Formula	Case	Method	Remark	Shortest bond length Mo-Mo [Å]	Longest bond length Mo-Mo [Å]	Bond length Mo-Si (to the adsorbate) [Å]	Bond length Mo-C (to the adsorbate) [Å]
bare Mo(110) surface	surface Mo atom (bonded to 10 Mo, and to Si and C of the adsorbate; 0.1 Å above the adsorbate-free surface's top heavy atom) beside the adsorbed product of the step SiMe3* → SiMe2* + Me* (earlier: SiMe3(NMe2) dissociates at its bond to NMe2), surface coverage 0.89 nm⁻²	r2SCAN+rVV10	the product may have lower forms	2.66	3.21	2.65	2.68